DFT results

Formula	Symmetry	Functional	Calculated least direct gap [eV]
monoclinic Cl3 Cr1 In1	C2/c, No. 15	r2SCAN+U	0.74